compound; case; theory; remark; adsorption energy before reaction (negative if bound) [eV]; ΔE_rxn from the separated reactants to the separated products [eV]
Si(100)-(2×1):H, one H per surface dimer atom; reaction Si-H* + Mo(NtBu)2(NMe2)2 → Si-Mo(NtBu)2(NMe2)* + HNMe2 (ligand exchange on a hydrogen-ended surface), lateral cell area of 1.18 nm²; rev-vdW-DF2//r2SCAN+rVV10; not checked against measurements; -0.70; -0.46